Calculated properties

[r2SCAN+U] monoclinic NaCo(SO₄)F·2H₂O (P2₁/m): hull distance = 0.0 meV per atom, theoretical density = 2.84 g/cm3
[r2SCAN+rVV10] SrGaAlTe4 (P4/nbm), at 600 K: lattice contribution to the thermal conductivity = 0.93 W/mK, lattice contribution to thermal conductivity in the isotopically pure limit = 0.93 W/mK, κph with boundary scattering for 100 nm grains = 0.73 W/mK, thermal diffusivity due to phonons = 0.74 mm²/s, heat capacity at constant volume (Cv) = 1.25 MJ/(m³ K), heat-capacity-weighted anharmonic phonon linewidth as a percentage of frequency = 3.3
[DFT-r2SCAN] monoclinic K₂Ag₄S₃ (C2/m): one-dimensional rms displacement of K atoms at 298 K = 0.147 Å, one-dimensional rms displacement of Ag atoms at 298 K = 0.172 Å, one-dimensional rms displacement of S atoms at 298 K = 0.139 Å
[DFT-r2SCAN] Zn2Ga2O5 (R3m): maximum phonon frequency = 758 1/cm, maximum ωLO(Γ) = 736 1/cm, mean phonon frequency = 353 1/cm, Debye temperature from the mean lattice vibrational frequency = 676 K, width of the largest phonon bandgap = 34 1/cm, zero-point energy = 65.6 meV per atom
[HSE06 with spin–orbit coupling] monoclinic Ag₂HgGeTe₂Se₂ (C2): Seebeck coefficient S of the undoped material at 300 K = -460 μV/K, Seebeck coefficient S of the undoped material at 600 K = -265 μV/K, Seebeck coefficient S of the undoped material at 900 K = -191 μV/K
[r2SCAN and HSE06] monoclinic CaCuCrS₃ (P2₁/m): ion-clamped dielectric constant = 7.24, ε_ion = 7.50, RI = 2.69, birefringence = 0.361, R (below Eg) = 0.210, electronic polarisability = 17.3 Å³ per formula unit
[r2SCAN+rVV10 and r2SCAN] La3CuSnSe7 (P63): electron Fröhlich coupling constant = 1.37, binding energy of the electron polaron = 30 meV, polaron-renormalized electron effective mass = 0.91 m0, Frohlich coupling strength for holes = 1.69, polaron binding energy Ep (holes) = 36 meV, hole-polaron mass m_pol = 1.3 m0
[DFT-r2SCAN] tetragonal CaMg₁₄ZnO₁₆ (P4/mmm) (remark: without LO-TO splitting): top zone-centre optical mode = 659 1/cm
[DFT-r2SCAN] monoclinic SiPN₃ (P2₁), at 600 K: median phonon mean free path for heat conduction = 98 nm, median heat-carrier speed = 5.8 km/s, κ-weighted median phonon relaxation time = 16 ps
[r2SCAN+rVV10] monoclinic MnSnS₄ (P2/m) (remark: without LO-TO splitting): top zone-centre optical mode = 358 1/cm
[r2SCAN with spin–orbit coupling] monoclinic Cu₂HgGeTeS₃ (Cm), electrons (remark: The undoped crystal's own electrons and holes change the coefficient by 10 μV/K or more up to 10¹⁹ per cm³ at 600 K and up to 10¹⁹ at 900 K, and the second set's often at heavier doping and lower temperature too. Those values hang on the gap, and on giving electrons and holes the same relaxation time. r2SCAN usually makes a gap too narrow. HSE06 gives these bands a gap of 0.80 eV): thermopower at 300 K for a doping level of 1e+18 cm⁻³ = -194 μV/K, thermopower at 300 K for a doping level of 1e+19 cm⁻³ = -99 μV/K, thermopower at 300 K for a doping level of 1e+20 cm⁻³ = -46 μV/K
[HSE06 with spin–orbit coupling] monoclinic AgAs₂ (P2₁/c), holes: thermopower at 300 K for a doping level of 1e+18 cm⁻³ = 446 μV/K, thermopower at 300 K for a doping level of 1e+19 cm⁻³ = 260 μV/K, thermopower at 300 K for a doping level of 1e+20 cm⁻³ = 147 μV/K, thermopower at 300 K for a doping level of 1e+21 cm⁻³ = 55 μV/K